SrSnSe2 (R-3m)
functional: hybrid DFT (HSE06)
calculated energy gap: 1.6 eV

Ce2HfVN5 (Cmc21)
functional: hybrid DFT (HSE06)
calculated energy gap: 0.0 eV

MgZr3N4 (I4/mmm)
functional: hybrid DFT (HSE06)
calculated energy gap: 0.0 eV

phosphorus triiodide (P63, no. 173)
functional: hybrid DFT (HSE06)
calculated energy gap: 2.7 eV

SrSnS3 (Pnma, no. 62)
functional: GW (G0W0@r²SCAN)
calculated energy gap: 1.8 eV

Ni5Si (Cm, no. 8)
functional: DFT (r2SCAN)
calculated energy gap: 0.0 eV

La4SnSb2Te (I-4m2, no. 119)
functional: hybrid DFT (HSE06)
calculated energy gap: 0.0 eV

C10H10ClN3O2S (Cc, no. 9)
functional: hybrid DFT (HSE06)
calculated energy gap: 4.8 eV

Ti3AuO (Pm-3m, no. 221)
functional: DFT (r2SCAN)
calculated energy gap: 0.0 eV

LaY2Sb3 (Immm)
functional: hybrid DFT (HSE06)
calculated energy gap: 0.0 eV

V3Ni20B6 (Fm-3m, no. 225)
functional: DFT (r2SCAN)
calculated energy gap: 0.0 eV

SrPt4Si12 (Im-3, no. 204)
functional: DFT (r2SCAN)
calculated energy gap: 0.0 eV